Simulation summary

- Mo (space group Im-3m), +3% uniaxial strain along [001]: DFT (PBEsol) phonon contribution to the basal-plane electrical resistivity at 300 K 5.832 μΩ·cm, phonon-limited resistivity along the c axis at 300 K 5.926 μΩ·cm, electron-phonon coupling strength λ 0.452, electron mean free path λ (300 K) 11.74 nm; vs expt.: unstrained Mo (Im-3m): resistivity = 5 μΩ cm, resistivity = 5.2 μΩ cm (bulk); unstrained Mo (bcc, Im-3m): electron–phonon coupling constant = 0.41 (by McMillan's formula, from McMillan equation with mu* = 0.13)
- Pd5Zn (space group P-62m): r2SCAN meta-GGA phonon contribution to the basal-plane electrical resistivity at 300 K 21.02 μΩ·cm, phonon-limited resistivity along the c axis at 300 K 36.83 μΩ·cm, electron-phonon coupling strength λ 0.247, electron mean free path λ (300 K) 7.385 nm
- GeMo6Si2 (space group No. 189): DFT (PBEsol) phonon contribution to the basal-plane electrical resistivity at 300 K 151.1 μΩ·cm, phonon-limited resistivity along the c axis at 300 K 54.17 μΩ·cm, electron-phonon coupling strength λ 0.847, electron mean free path λ (300 K) 2.301 nm
- Ag2PtZn (space group No. 187), keeping the PtAuAg2 lattice: r2SCAN meta-GGA phonon contribution to the basal-plane electrical resistivity at 300 K 5.987 μΩ·cm, phonon-limited resistivity along the c axis at 300 K 11.52 μΩ·cm, electron-phonon coupling strength λ 0.322, electron mean free path λ (300 K) 14.75 nm